{"formula": "lone O ad-atom on Cu(100)", "xc": "transition-state theory on RPBE with r²SCAN+rVV10's prefactor", "remark": "the same calculation in r2SCAN+rVV10 missed its lab check on barriers", "adatom hop rate per path along the easy diffusion direction at 25 °C [s⁻¹]": 61, "adatom hop rate per path along the easy diffusion direction at 100 °C [s⁻¹]": 9700, "adatom hop rate per path along the easy diffusion direction at 250 °C [s⁻¹]": 3.1e+06, "adatom hop rate per path along the easy diffusion direction at 400 °C [s⁻¹]": 7.6e+07}
{"formula": "Ru adatom (single) on Ru(0001), top layer Ru_3Ag in composition", "xc": "transition-state theory on RPBE with PBEsol's prefactor", "remark": "not checked against measurements; the added element's arrangement is assumed", "adatom hop rate per path along the easy diffusion direction at 25 °C [s⁻¹]": 3.4e-19, "adatom hop rate per path along the easy diffusion direction at 100 °C [s⁻¹]": 6.3e-13, "adatom hop rate per path along the easy diffusion direction at 250 °C [s⁻¹]": 8.8e-06, "adatom hop rate per path along the easy diffusion direction at 400 °C [s⁻¹]": 0.081}
{"formula": "Cu adatom on pseudomorphic 2 ML Nb/Mo(110)", "xc": "transition-state theory on PBEsol with r²SCAN+rVV10's prefactor", "remark": "not checked against measurements; the added element's arrangement is assumed", "adatom hop rate per path along the easy diffusion direction at 25 °C [s⁻¹]": 5.3e+07, "adatom hop rate per path along the easy diffusion direction at 100 °C [s⁻¹]": 4e+08, "adatom hop rate per path along the easy diffusion direction at 250 °C [s⁻¹]": 3.9e+09, "adatom hop rate per path along the easy diffusion direction at 400 °C [s⁻¹]": 1.4e+10}
{"formula": "single Mo adatom on a (1×1) Mo monolayer on Ta(110)", "xc": "transition-state theory on PBEsol with r²SCAN+rVV10's prefactor", "remark": "not checked against measurements; the added element's arrangement is assumed", "adatom hop rate per path along the easy diffusion direction at 25 °C [s⁻¹]": 3.2, "adatom hop rate per path along the easy diffusion direction at 100 °C [s⁻¹]": 710, "adatom hop rate per path along the easy diffusion direction at 250 °C [s⁻¹]": 330000, "adatom hop rate per path along the easy diffusion direction at 400 °C [s⁻¹]": 1e+07}